delafossite TmAgO2 by HSE06 => E_form -2.42 eV per atom
SrCaSn in Pnma by r2SCAN => bulk modulus B0 32 GPa